Simulation summary

formula; symmetry; case; functional; result
O; P42/mnm; at 4.5 GPa; HSE06+D3; computed E_gap 2.93 eV
Sr4Ga6O12S; I-43m, No. 217; -; r2SCAN; electron band mass 0.41 m_0
BiBr3; R-3; -; rVV10; incompressibility 13 GPa
Pb2CdSnTe4; Cmmm, No. 65; -; r2SCAN; "reflectivity at 589 nm 59.20 %; n(589 nm) 5.728; extinction coefficient at 589 nm 3.301; n(193 nm) 1.421; extinction coefficient at 193 nm 1.482"